Computed values

## bare Mo(110) versus methylated amorphous SiO₂ (a model of SiOCH), with 2.8 Si-CH₃ and 1.4 OH per nm², initial uptake of bis(ethylcyclopentadienyl)ruthenium after the inhibitor bis(dimethylamino)dimethylsilane (100 Pa; a full layer wherever it stays), under 10 Pa of precursor
transition-state theory on rev-vdW-DF2//r2SCAN+rVV10 (no better than guessing on published processes) results
remark: this method missed its lab check on sticking probabilities; first steps on ideal surfaces, not a film's selectivity; one patch of a glass that a learned potential made; the slab may have a lower form; this approach missed its lab check on selectivity; uptake on Mo(110) may be too high; uptake on SiOCH may be too high
base-10 logarithm of the uptake rate on Mo(110) relative to SiOCH at 150 °C: 20.0
base-10 logarithm of the uptake rate on Mo(110) relative to SiOCH at 250 °C: 15.1
base-10 logarithm of the uptake rate on Mo(110) relative to SiOCH at 350 °C: 11.9